First-principles data

Formula  Space group  System  Functional  Remark  Result
amorphous 5:1:6 indium-gallium-zinc oxide  -  In atom (bonded to 6 O; to 5 O without the defect; 2.23 Å from the defect) at an O vacancy (charge +2; the missing O was bonded to 2 In and 2 Zn; nearest metals Zn at 1.9 Å, In at 2.2 Å, In at 2.3 Å, Zn at 2.6 Å and Ga at 3.2 Å)  DFT (r2SCAN)  such values missed their lab check, which had only other elements; a learned potential made the glass  quadrupole coupling C_Q of ¹¹⁵In 315 MHz; field-gradient asymmetry η 0.53
H at the Σ9 (221)[1-10] symmetric tilt grain boundary in bcc Mo  -  interstitial, 1.12 solute atoms per nm²  LAK + Landauer transport  the same calculation in r2SCAN missed its lab check on pure metals' clean boundaries; may not be converged  specific resistance added to the clean boundary's -0.002 fΩ m²; specific resistance 0.943 fΩ m²; mean electron reflection probability 52.0 %; Landauer conductance per area 0.5520 ×10¹⁵ S/m²
Ag2 Sr1  Imma, orthorhombic  structure optimized with r2SCAN, axes chosen so that c > b > a  r2SCAN + Boltzmann transport with a constant mean free path  this method missed its lab check  apparent carrier density from the size of the mean Hall coefficient at 295 K 1.78 ×10²² cm⁻³; Hall mobility at 295 K per nm of mean free path 1.89 cm²/(V s)
dried a-SiO2 slab with a free OH coverage of 1.4 nm⁻² and strained Si exposed at the surface  -  C atom (bonded to 2 H, O and C) of intact adsorbed SiMe3(OEt), adsorbed at a surface density of 0.69 × 10¹⁴ per cm²  HSE06 ΔSCF on r2SCAN+rVV10 geometries  not checked against measurements; one small patch, and a learned potential made the glass; the surface is metastable, as it has a lower form  core-level C 1s binding-energy shift (relative to C bonded to 2 H, O and C in gaseous SiMe3(OEt)) 0.99 eV
gas-phase reaction MoOBr4 + H2 → Mo(O)HBr3 + HBr  -  -  transition-state theory on ωB97M-V//PBE0-D3(BJ)  not checked against measurements  log10 of the rate per molecule in s⁻¹ under 100 Pa of the co-reactant (200 °C) -8.8; log10 of the rate per molecule in s⁻¹ under 100 Pa of the co-reactant (300 °C) -6.6; log10 of the rate per molecule in s⁻¹ under 100 Pa of the co-reactant (400 °C) -5.0
4H-SiC(0001), with one H on each top Si atom  -  O atom (in H3O4Ru; bonded to H and Ru, and to Si of the surface; O-Ru 2.25 Å, O-surface Si 1.70 Å) of reacted RuO4 (split into ORu (on C and Si) and 3 × OH (with H from the slab, on Si)), coverage 1.02 per nm²  HSE06 ΔSCF on r2SCAN+rVV10 geometries  not checked against measurements; other products may be lower  core-level O 1s binding-energy shift (relative to O bonded to Ru in gaseous RuO4) -1.44 eV
gas-phase reaction InCl2(StBu) → InCl2(SH) + Me2C=CH2  -  -  ωB97M-V//PBE0-D3(BJ)  not checked against measurements  reaction enthalpy at 298 K 76.4 kJ/mol; Gibbs energy of reaction at 298 K and 1 bar 20 kJ/mol; Gibbs energy of reaction at 500 K and 1 bar -21 kJ/mol; Gibbs energy of reaction at 700 K and 1 bar -61 kJ/mol
the gas-phase dissociative electron attachment e⁻ + Zr(NEtMe) → Zr + NEtMe⁻  -  -  r2SCAN-D4//ωB97X-D3(BJ)  not checked against measurements; a ground state's spin is unsure; an atom's spin-orbit lowering may be too small  thermochemical threshold energy at 0 K 2.88 eV
the gas-phase ligand exchange TaI5 + AlH(CH3)2 → TaHI4 + Al(CH3)2I  -  -  ωB97X-D3(BJ)  -  Ta-I distance (reacting bond in the first reactant) 2.61 Å; Ta-I Mayer bond order (reacting bond in the first reactant) 1.26; Hirshfeld charge on the Ta in the first reactant 0.34 e; Al-H distance (reacting bond in the second reactant) 1.59 Å; Al-H Mayer bond order (reacting bond in the second reactant) 0.94; Hirshfeld charge on the Al in the second reactant 0.55 e
bromellite (beryllia)  -  substitutional P impurity at the O site (P(O)), growth conditions chosen to minimise the dopant's formation energy, chemical potentials of -0.48 eV (P) and -5.72 eV (O) referenced to the elements  r2SCAN with HSE06 band edges  not checked against measurements  formation energy with Fermi level at valence band top (charge +2) 0.10 eV; formation energy with Fermi level at valence band top (charge +1) 3.14 eV; formation energy with Fermi level at valence band top (charge 0) 6.26 eV; formation energy with Fermi level at valence band top (charge -1) 10.79 eV; formation energy with Fermi level in mid gap 6.00 eV
bixbyite In2O3  Ia-3  S on O's site, in its lowest form at each charge  DD-r2SCAN  not checked against measurements  transition level above valence band (+2/0) 1.95 eV; pressure coefficient of the transition level's height above the valence band (+2/0) -4 meV/GPa; pressure coefficient of the transition level's depth below the conduction band (+2/0) 39 meV/GPa
clean Cu(111)  -  C atom (in C5H5; bonded to H and 2 C, and to Cu of the surface; one of 4 alike) of reacted MgCp2 (split into C5H5Mg (on Cu) and C5H5 (on Cu)), adsorbed at a surface density of 1.14 × 10¹⁴ per cm²  r2SCAN ΔSCF on r2SCAN+rVV10 geometries  not checked against measurements; other products may be lower  core-level C 1s binding-energy shift (relative to C bonded to H, 2 C and Mg in gaseous MgCp2, after adding the adsorbate-free surface's work function) -1.04 eV; initial-state part of the C 1s shift (relative to C bonded to H, 2 C and Mg in gaseous MgCp2, after adding the adsorbate-free surface's work function) 1.62 eV; final-state (screening) part of the C 1s shift (relative to C bonded to H, 2 C and Mg in gaseous MgCp2, after adding the adsorbate-free surface's work function) -2.66 eV
aqueous silicon oxynitride etch step in which water breaks the Si-N bond of the model cluster Si(OSiH3)2(OH)-NHSiH3 with the help of H3PO4  -  3 additional explicit water molecules, 1 M etchant, associative mechanism  r2SCAN-D4/SMD//B3LYP-D4  this method missed its lab check  Gibbs energy of the reactant complex relative to the separated reactants (25 °C) 32.3 kJ/mol; Gibbs energy of the first transition state relative to the separated reactants (Si-O forms, 25 °C) 58.3 kJ/mol; Gibbs energy of the first intermediate relative to the separated reactants (adduct, 25 °C) 31.1 kJ/mol; Gibbs energy of the second intermediate relative to the separated reactants (adduct, 25 °C) 24.9 kJ/mol; Gibbs energy of the product complex relative to the separated reactants (25 °C) -32.2 kJ/mol
iridium monosilicide (IrSi)  Pnma, orthorhombic  O trapped at a vacancy of Ir, O adjacent to 2 Si and 1 Ir  r2SCAN+rVV10 on rescaled r2SCAN geometries  not checked against measurements  binding energy of interstitial O to the vacancy (positive if they attract, without zero-point energy) 2.41 eV; binding energy of interstitial O to the vacancy (positive if they attract, with zero-point energy from r2SCAN) 2.42 eV
F on O's site in amorphous InGaZnO4  -  at an O site originally bonded to In at 2.05 Å, In at 2.06 Å, In at 2.12 Å  hybrid DFT (HSE06)  a learned potential made the glass; not checked against measurements; one site in one model; includes a lasting rearrangement of the glass  transition level below conduction band (+1/-1) -1.15 eV
β-trisilicon tetranitride  P63/m, hexagonal  Si–O defect pair (Si(N)–O(i)), charge 0, spin 1/2, on the N site with 3 Si at a mean 1.74 Å, about C1 symmetry, nucleus: Si with 4 N at 1.71 to 1.74 Å, 3.44 Å from the atom with the most spin  DD-PBE0 on HSE06 geometries  this charge is never the stable one  net spin on the atom (in its Voronoi cell) 0.002 electrons
CN* on Si-terminated t-WSi2(112)  -  -  rev-vdW-DF2  -  shortest bond from adsorbate C to surface Si 1.86 Å; C-N bond length within the adsorbate 1.17 Å
Hf0.5Zr0.5O2 with the monoclinic P21/c structure, Be acceptors on 3.12% of the cation sublattice, O-site vacancies (1.56%) providing charge compensation  -  in-plane cell vectors of the polar phase's (001) plane scaled by -2% biaxial strain, own orientation of lowest energy, one special quasi-random Zr16Hf15BeO63 cell  r2SCAN+rVV10  not checked against measurements  shortest edge of the pseudocubic cell 4.937 Å; middle edge of the pseudocubic cell 5.139 Å; longest edge of the pseudocubic cell 5.337 Å
Al/F co-substituted tetragonal ZrO2 of space group P42/nmc, with Al on 12.5% of cation sites and F on 6.25% of anion sites  -  cell and ions relaxed to zero stress, single Zr28Al4O60F4 SQS cell  HSE06 on r2SCAN+rVV10 geometries  not checked against measurements; the polar phase is strongly distorted; a more distorted form of the stress-free polar phase is lower  highest filled level relative to the polar Pca21 phase's (aligned at the anions) 0.00 eV; lowest empty level relative to the polar Pca21 phase's (aligned at the anions) -0.01 eV
aqueous cleavage of the Si-O bond of Si(OH)2-O in the ring Si(OH)2O(Si(OH)2O)3 (a cluster model of SiO2) by water  -  model with 3 extra explicit waters, reacting associatively in pure water  ωB97M-V/C-PCM//B3LYP-D4  this method missed its lab check; the change with temperature is unreliable  log10 of the Eyring rate per bond in s⁻¹ (80 °C, in pure water) -0.9; log10 of the Eyring rate per bond in s⁻¹ (160 °C, in pure water) -0.2
a free-standing (100) film of 6 cation layers cut from θ (C2/m) Al2O3  -  indexed on a 11.8 × 2.9 × 5.6 Å cell, bare  r2SCAN+rVV10  not checked against measurements; the k-mesh can miss a band edge  ionisation energy (mean of both faces) 7.12 eV; electron affinity (mean of both faces) 1.92 eV; calculated band gap (counting any surface states) 5.21 eV
the gas-phase dissociation MoCp2(OMe)⁺ → MoCp(OMe) + Cp⁺  -  -  ωB97M-V//ωB97X-D3(BJ)  not checked against measurements  dissociation energy at 0 K 6.03 eV
titanium monosilicide (TiSi)  Pnma, orthorhombic  free-standing 0.54 nm thick (010) film, conduction along [001] at 300 K, 3 atomic planes thick  RPBE on rescaled r2SCAN geometries  not checked against measurements  ballistic conductance per width 2.26 G₀/nm; ballistic conductance per cross-sectional area 0.319 ×10¹⁵ S/m²; ratio to the bulk's ballistic conductance per area 1.36; ratio to the bulk's conductivity (at the same constant relaxation time) 1.00
rhenium (Re)  P63/mmc, hexagonal  slip by 1/3[1-100] on (0001), biaxially stretched by 2% in the plane  RPBE on r2SCAN geometries  not checked against measurements  unstable stacking fault energy (relaxed only along the normal) 596 mJ/m²; fault energy after the whole slip (relaxed only along the normal) 198 mJ/m²